Computed values

At the rVV10+SOC level, ordered CuBr₁.₅Cl₀.₅ (Pm, #6) shows a net spin moment of 0.12 μ_B/atom.
According to DFT-PBEsol, Cs₂H₂FCl₃ (Fmm2, #42) (remark: without LO-TO splitting) has a highest optical phonon frequency at Γ of 2605 1/cm.
According to HSE03, KVF2Cl2 (P4/mmm) (remark: doubtful) has a theoretical E_gap of 2.05 eV.
At the mBEEF level, HfCoGe2 (P4/nmm) shows a theoretical E_gap of 0.00 eV.
According to DFT-r2SCAN, InAu₃ (Pm-3m, #221) has a density of electronic states g(E) within roughly 0.2 eV on either side of the Fermi level of 0.290 states/eV per atom, a ⟨v_F⟩ of 13.07 10⁵ m/s, a Drude plasma energy ħω_p averaged over directions of 8.512 eV and a direction-averaged ρλ of 8.952 10⁻¹⁶ Ω m².
At the optB86b-vdW level, hexagonal GeSb4Te7 (P-3m1) (+1.5% uniaxial strain along [11-20]) shows a theoretical smallest direct gap of 0.206 eV.
According to DFT-r2SCAN, Co₃RhPd (Cmmm, #65) (remark: doubtful: it includes the strain energy of another functional's geometry) has a formation energy from the elements of 0.04 eV/atom.
At the DFT-HSE06 level, Cu3AlS4 (I-42m) (+2.25% uniaxial strain along [001]) shows a theoretical E_gap of 0.00 eV.
At the PBEsol+D3(BJ) level, tin(IV) oxide (Cc, #9) (remark: doubtful: it includes the strain energy of another functional's geometry) shows a formation energy from the elements of -1.31 eV/atom. Experimentally, SnO2 (rutile, P42/mnm) has a formation enthalpy of -138.8 kcal/mol.
At the MACE-MPA-0 (machine-learned potential) level, HfAl₂MgO₆ (R3, #146) shows a Voigt–Reuss–Hill shear modulus of 93.02 GPa, a polycrystalline Young's modulus (Hill) of 235.6 GPa, a second-order elastic constant C11 of 337.1 GPa, a second-order elastic constant C12 of 139.7 GPa, a second-order elastic constant C13 of 82.03 GPa and a second-order elastic constant C33 of 259.0 GPa.
According to DFT-PBEsol, SnZn₂La₂ (Immm, #71) has a theoretical E_gap of 0.00 eV.
According to DFT-HSE06, Fe5Al3 (Im-3m) has a net spin moment of 1.70 μ_B/atom.
According to DFT-HSE06, AgPtPd₂ (P4/mmm, #123) has a second-order elastic constant C44 of 61.86 GPa.
At the DD-PBE0 level, Cs2Cd3Zr2S8 (P-1) shows a theoretical E_gap of 3.94 eV.
At the optPBE-vdW level, SnIr₂GeSe₈ (P-1, #2) shows a formation energy from the elements of -0.27 eV/atom.
According to HISS, ordered Zn₀.₅Cd₀.₅P₂ (Pc, #7) has a theoretical E_gap of 2.42 eV.
According to BEEF-vdW, ScLiK₂I₆ (I4/m, #87) has a V/N of 39.5 A^3/atom.
According to DFT-HSE06, P₃O₄Br (P4/mmm, #123) (remark: doubtful) has a hole effective mass m_h* harmonically averaged over directions of 0.677 m₀.
At the DFT-PBEsol level, Al₆InN₇ (R3m, #160) (+1% uniaxial strain along [0001]) shows a lowest ω_opt(Γ) (< 0 if imaginary) of 66.27 1/cm.
According to SG4, GaB4As3PSb (P1) (-0.8% uniaxial strain along [100]) has a V/N of 15.3 A^3/atom.
According to DFT-PBEsol, Sr4MgAsP7 (Cm) (remark: doubtful) has a one-third of the trace of the high-frequency dielectric tensor of 9.700 and a static refractive index n(0) averaged over directions of 3.115.
At the SevenNet-l3i5 (machine-learned potential) level, ordered Mg₀.₇₅Hg₀.₂₅Se (Cmmm, #65) shows a bulk modulus B_0 of 62 GPa.
At the PET-OMAD-S (machine-learned potential) level, ZnCaSi (Imma, #74) shows a V/N of 18.1 A^3/atom.
According to DFT-HSE06, cadmium(II) selenide (P4₂/mnm, #136) (+2.4% shear strain between [110] and [001]) (remark: without LO-TO splitting) has a highest optical phonon frequency at Γ of 190 1/cm.
According to r2SCAN+SOC, Ga₂ZnIr₃ (P4/mmm, #123) (remark: doubtful: it includes the strain energy of another functional's geometry) has a formation energy from the elements of -0.39 eV/atom.
At the GFN1-xTB (tight binding) level, ordered AlAs₀.₈Sb₀.₂ (I-4m2, #119) (+1% uniaxial strain along [001], other dimensions held) shows a ΔE vs. the undeformed cell of 0.625 meV/atom and an axial stress under uniaxial loading (tensile positive) of 0.887 GPa.
At the DFT-PBEsol level, AlMo₂Ru (Ama2, #40) shows a V/N of 14.5 A^3/atom.
According to DFT-PBEsol, ordered Ge₀.₇₅Si₀.₂₅O₂ (P2/m, #10) has an elastic-constant Debye temperature T_D of 806.6 K.
According to DFT-PBEsol, SnAuBa (P6₃/mmc, #194) (+1.5% biaxial strain in the (11-20) plane, other dimensions held) has a theoretical E_gap of 0.00 eV.
At the PET-OMAD-S+D3(BJ) (machine-learned potential) level, Al₄InAs₂Sb₃ (Cm, #8) (-1% uniaxial strain along [010]) shows a lowest ω_opt(Γ) (< 0 if imaginary) of 37.50 1/cm.
According to DFT-HSE06, TaHfO₄ (I4₁md, #109) (remark: doubtful: the run may have ended in a false, metastable or unconverged electronic or spin state) has a density of electronic states g(E) within roughly 0.4 eV on either side of the Fermi level of 0.335 states/eV per atom.
At the SCAN level, ZnRu₂P (P4/mmm, #123) shows a formation energy from the elements of -0.28 eV/atom.